rev-vdW-DF2 run on Ge4S2SeTe (Pm), sheet, 2 layers (remark: doubtful) finished: ionization energy = 4.67 eV
GGA-PBE run on monoclinic ZrO₂, nitrogen-on-oxygen substitution (N_O) (4-fold site), 12.5% N doping finished: lattice constant a = 5.189 Å, cell parameter along the b axis = 5.284 Å, lattice constant c = 5.427 Å, average distance from the dopant site to its 4 nearest neighbors = 2.280 Å, relative change in mean atomic volume = 1.725 %
GGA-PBE run on PdNi₂ (101̄0) (P3̄m1, no. 164), t_film = 9.1 Å finished: surface energy γ = 1.72 J/m2
GGA-PBEsol run on Si₅C (Imm2, no. 44), neutral carbon-on-silicon antisite (C_Si) (next to 2 C), supercell of 30 atoms finished: largest host-atom relaxation distance = 0.373 Å
AM05 run on Hf4CN3 (Pm-3m) finished: density of electronic states g(E) within roughly 0.4 eV on either side of the Fermi level = 0.279 states/eV per atom
GGA-PBEsol run on In₃Ga₂As₅ (112̄0) (Cm, no. 8), t_film = 8.4 Å finished: electron affinity (EA) = 3.98 eV
PET-MAD-S 1.6 (machine-learned potential) run on In2GaAl3P6 (P31m) finished: formation energy from the elements = -0.56 eV per atom
PET-OMat-S (machine-learned potential) run on cubic CsHgCl₃ (Pm3̄m, no. 221) finished: polycrystalline longitudinal elastic wave velocity v_l = 2.989 km/s, polycrystalline shear wave velocity = 1.519 km/s, Debye temperature derived from elastic moduli = 160.5 K
GGA-PBE run on In5N2P3 (Imm2), (100) surface, 7.8 Å film finished: electron affinity (EA) = 4.33 eV
PET-OMat-S (machine-learned potential) run on Pd6GeSi2 (P-62m) finished: C44 = 80.40 GPa, polycrystalline Poisson's ratio ν (Hill average) = 0.396, polycrystalline longitudinal elastic wave velocity v_l = 4.718 km/s, polycrystalline shear wave velocity = 1.958 km/s, Debye temperature derived from elastic moduli = 268.7 K
GGA-PBEsol run on Ag3Au5 (I4/mmm), neutral Ag vacancy (next to 4 Ag and 8 Au), 32-atom cell finished: average outward displacement of the defect's nearest neighbors = -0.038 Å, largest host-atom relaxation distance = 0.078 Å
GGA-PBE run on Na₄IrO₄ (001) (I4/m, no. 87), t_film = 7.0 Å (remark: doubtful: it includes the strain energy of another functional's geometry) finished: surface energy γ = 0.45 J/m2
optB88-vdW run on O3-type NaCrS2 (R-3m), neutral Cr vacancy, 28-atom cell finished: net spin magnetic moment per cell = 15 μB, max. atomic spin moment m_s = 2.709 μB
SCAN run on In₄Ga₂SeS₅, 2D slab (remark: doubtful) finished: ionization energy = 6.36 eV
GGA-PBEsol run on CoNi3 (P63/mmc), (0001) surface, 8.0 Å film finished: E_vac − E_F = 5.20 eV
GGA-PBE run on MgAg₃ (100) (I4/mmm, no. 139), t_film = 8.1 Å (remark: doubtful: it includes the strain energy of another functional's geometry) finished: surface energy γ = 0.87 J/m2
DFT-LDA run on ZnInGaTe₄ (I4̄, no. 82) (remark: doubtful) finished: electron band mass = 0.40 m_e
PET-OMAD-S (machine-learned potential) run on HfZrTi₂Ge₄Si₄ (C2, no. 5) finished: G_VRH = 85.99 GPa, E_VRH = 209.2 GPa, ω_max(Γ) of the simulation cell = 365.4 cm-1, mixing enthalpy with respect to C2 HfTiGe₂Si₂ and C2 ZrTiGe₂Si₂ = -0.270 meV per atom, polycrystalline Poisson's ratio ν (Hill average) = 0.216, polycrystalline longitudinal elastic wave velocity v_l = 5.932 km/s
MACE-MPA-0 (machine-learned potential) run on NbO (Pm-3m), neutral H interstitial, 24-atom cell, O-rich finished: formation energy E_f = 0.25 eV
PET-MAD-S 1.6 (machine-learned potential) run on Li3Ag3Sn2 (Pmm2), In substituting for Sn (site 1 of 2), 1 in 8 finished: substitution energy E_sub = 0.13 eV
PET-OMAD-S (machine-learned potential) run on zinc blende ZnS (F4̄3m, no. 216), selenium-on-sulfur substitution (Se_S), sublattice concentration 1/16 finished: substitution energy E_sub = 0.37 eV
GGA-PBEsol run on GeSi₅ (P1̄, no. 2) finished: lattice constant a = 3.876 Å, cell parameter along the b axis = 6.715 Å, lattice constant c = 10.24 Å
DFT-LDA run on BiSbSTe₂ (R3m, no. 160), 2D slab, 2-layer stack (remark: doubtful) finished: electron affinity (EA) = 4.37 eV
TPSS run on GaAl₅N₆ (P31m, no. 157), carbon-on-nitrogen substitution (C_N) (site 1 of 3), sublattice concentration 1/18 finished: net spin magnetic moment per cell = 1.001 μB, max. atomic spin moment m_s = 0.298 μB
PET-OMAD-S (machine-learned potential) run on MgCu₃ (R3̄m, no. 166) finished: K_0 = 101 GPa
r²SCAN run on SnC₇ (P4̄3m, no. 215), antimony-on-tin substitution (Sb_Sn), sublattice concentration 1/4 finished: substitution energy E_sub = 1.42 eV
MACE-MPA-0 (machine-learned potential) run on Sc₂Al₃In₃O₁₂ (R3, no. 146) finished: formation energy from the elements = -2.68 eV per atom
GGA-PBEsol run on Hf₃P₂ (010) (Pnma, no. 62), t_film = 7.1 Å finished: surface energy γ = 2.27 J/m2
DFT-LDA run on CaFe₂PAs (100) (I4mm, no. 107), t_film = 5.8 Å (remark: doubtful) finished: E_vac − E_F = 4.36 eV
GGA-PBEsol run on Ga₄AlN₃P₂ (R3m, no. 160), silicon-on-nitrogen substitution (Si_N) (next to 1 Al and 3 Ga), 11.1% Si doping finished: lattice constant a = 3.458 Å, lattice constant c = 43.46 Å, average distance from the dopant site to its 4 nearest neighbors = 2.301 Å, relative change in mean atomic volume = 4.539 %
GGA-PBEsol run on wurtzite GaN (101̄0), t_film = 5.5 Å finished: average nearest-neighbor distance = 1.843 Å, film thickness (nucleus to nucleus) = 3.634 Å, minimum nearest-neighbour distance = 1.818 Å
r2SCAN+rVV10 run on TiOBr (Pmmn, no. 59), 2D slab, 2-layer stack finished: density of electronic states g(E) within roughly 0.2 eV on either side of the Fermi level = 0.554 states/eV per atom